Calculated properties

When Na2SrP4O12 (P4/nbm) (at 600 K) is calculated with DFT-r2SCAN, the median free path (heat carriers) is 2.8 nm, the median speed (heat carriers) is 2.6 km/s and the median lifetime (heat carriers) is 1.2 ps. When CaZn7O8 (P3m1) is calculated with DFT-r2SCAN, the strongest infrared line is 374 cm-1, the strongest infrared line's intensity is 4128 km/mol, the total infrared intensity is 8239 km/mol and the highest polar longitudinal frequency is 586 cm-1. We ran DFT-r2SCAN on SrMgP2O7 (P21/c) (at 600 K) and found that its cubic forces at classical thermal displacements percent of harmonic is 19, its four phonon percent of heat carrying phonons scattering is 19 and its tunnelling percent of conductivity is 44. We ran r2SCAN+U on Rb2NaVOF5 (I4mm) (at 300 K) and found that its cubic forces at classical thermal displacements percent of harmonic is 18, its four phonon percent of heat carrying phonons scattering is 17 and its tunnelling percent of conductivity is 9.